With r2SCAN+rVV10, we obtain for a wurtzite Ga0.67Sc0.33N(0001) film sandwiched between Al-terminated RhAl(001) electrodes under short-circuit conditions (8 cation planes thick, ordered alloy with zigzag chains of the rarer cation, CsCl-type RhAl strained to fit the film, abrupt single-domain model, at the interface that the polarization points toward) (remark: not checked against measurements) an areal density of contacts from the film's Ga to the electrode's Al of 7.0 per nm², a shortest length of contacts from the film's Ga to the electrode's Al of 2.58 Å, a mean length of contacts from the film's Ga to the electrode's Al of 2.64 Å, an areal density of contacts from the film's Sc to the electrode's Al of 4.7 per nm², a shortest length of contacts from the film's Sc to the electrode's Al of 3.01 Å and a mean length of contacts from the film's Sc to the electrode's Al of 3.16 Å.